Calculated properties

## α-cristobalite SiO<sub>2</sub>(101) with single silanols (one OH per surface Si) at 4.9 per nm², reaction O-MoOCl3* + H2S → O-MoOCl2(SH)* + HCl (co-reactant's ligand exchange; following O-H* + MoOCl4 → O-MoOCl3* + HCl; the grafted Mo is bonded to one O of the surface), surface cell area 1.63 nm²
r2SCAN+rVV10 results
ΔE<sub>ZPE</sub> of the intrinsic activation barrier (adsorbed state → TS): -0.08 eV
ΔZPE of the transition state relative to the separated reactants: 0.01 eV
change in zero-point energy on adsorption, before reaction: 0.09 eV
change in the reaction energy on including ZPE, for separated reactants going to separated products: 0.01 eV